Computed values

r²SCAN gives the (116) surface of Mn4Ir3Al [I-4m2] an electron work function of 4.58 eV.
r2SCANh predicts that RbTlGe2Te3 [P2_13] has a calculated smallest direct band-gap energy E_g,dir of 2.01 eV, a calculated band gap in the presence of spin-orbit coupling of 1.61 eV, a ρ of 5.20 g/cc and a signed distance to the hull of all other phases (positive above) of 118 meV per atom.
r2SCAN with spin-orbit coupling in second variation gives Fe9C [P63mc] a r2SCAN m_orb at the site with the largest local moment of 0.051 μB.
r²SCAN predicts that NaAlHfSe4 [C2/m] has a ρ of 4.96 g/cc, a signed distance to the hull of all other phases (positive above) of 61 meV per atom and a cohesive energy of 4.33 eV atom⁻¹.
r²SCAN gives TiPd3Si3 [Pm] a cell volume per atom of 14.7 Å^3/atom.
r²SCAN predicts that Fe2Co2B [Cmcm] has a net magnetization of 1.77 μB per atom.
r2SCAN+rVV10 predicts that Sr3PbPo3Te [Pm-3m] has a cell volume per atom of 38.2 Å^3/atom.
r2SCAN+U predicts that MgSn2VO6 [R3] has an incompressibility of 165 GPa.
r²SCAN gives LaTaCuSi [Pmma] a cell volume per atom of 20.4 Å^3/atom.
r²SCAN predicts that cristobalite-type germanium dioxide [P4_12_12] has a G of 26 GPa and a Young's modulus E of 54 GPa. Experimentally, GeO2 (amorphous, glass) has a Young's modulus of 43.3 GPa. Experimentally, GeO2 (tetragonal, P42/mnm) has a shear modulus of 150 GPa (isotropic average).
r2SCAN+U gives CoF3 (cobalt trifluoride) [C2/c] a calculated smallest direct band-gap energy E_g,dir of 2.49 eV.
r2SCAN+rVV10 gives ZrSe4 [P2_1] a cell volume per atom of 24.4 Å^3/atom.
r²SCAN gives the (101) surface of NaSbN2 [I-42d] a surface energy per unit area of 1.49 J m⁻².
r²SCAN predicts that YMo2N3 [P4/mmm] has a ρ of 7.31 g/cc, a signed distance to the hull of all other phases (positive above) of 48 meV per atom, a cohesive energy of 5.97 eV atom⁻¹ and a density of states at the Fermi energy of 0.33 per eV per atom.
r²SCAN gives Ag3ScGeO5 [Cc] a ρ of 6.63 g/cc, a signed distance to the hull of all other phases (positive above) of 31 meV per atom and a cohesive energy of 4.64 eV atom⁻¹.
r²SCAN predicts that Cu2TiO5 [C2/m] has a net magnetization of 0.00 μB per atom.